DFT results

compound	case	functional	remark	zinc-67 quadrupolar coupling C_Q [MHz]
amorphous InGaZnO4 with a low mass density of 4.75 g cm⁻³	Zn atom (bonded to 4 O; 3.49 Å from the defect) at an O vacancy (charge 0; the missing O was bonded to 2 In, 1 Ga and 1 Zn; nearest metals Zn at 1.8 Å, Ga at 1.9 Å, In at 2.6 Å, In at 2.6 Å and Ga at 3.3 Å)	LAK on r2SCAN geometries	such values missed their lab check; a learned potential made the glass	29.7
amorphous InGaZnO_x (In/Ga/Zn molar ratio 1/1/2)	Zn atom (bonded to 4 O at 1.96 to 2.06 Å), no defects, quench #3	HSE06 on r2SCAN geometries	such values missed their lab check; a learned potential made the glass	12.0